the Si-N bond-breaking reaction in wet etching of silicon nitride by aqueous F⁻ (cluster model Si(NH2)F2-NH2) (3 added explicit waters, c(etchant) = 1 mol/L, along the associative path) was studied in ωB97M-V/SMD//B3LYP-D4 (remark: this method missed its lab check; ωB97M-V's Si-N barriers are far below those from measured etch rates), where its contribution of the gas-phase electronic energy to Δ‡G at T = 25 °C equals -34.8 kJ/mol, its continuum solvation contribution to the Gibbs energy of activation at 25 °C equals 22.0 kJ/mol, its zero-point energy contribution to the Gibbs free energy of activation at 25 °C equals 3.9 kJ/mol, its thermal enthalpy correction to ΔG‡ (excluding ZPE) at 25 °C equals -8.1 kJ/mol and its −TΔS‡ at 25 °C equals 70.0 kJ/mol.
Within ωB97M-V/SMD//B3LYP-D4, aqueous Ge-O scission with H3PO4 as the etching species (Ge(OH)3-OGeH3 cluster for GeO2) (3 added explicit waters, c(etchant) = 1 mol/L, along the associative path) (remark: this method missed its lab check) is found to have a contribution of the gas-phase electronic energy to Δ‡G at T = 25 °C of -151.7 kJ/mol, a continuum solvation contribution to the Gibbs energy of activation at 25 °C of 104.3 kJ/mol, a zero-point energy contribution to the Gibbs free energy of activation at 25 °C of 15.2 kJ/mol, a thermal enthalpy correction to ΔG‡ (excluding ZPE) at 25 °C of -6.5 kJ/mol and a −TΔS‡ at 25 °C of 73.0 kJ/mol.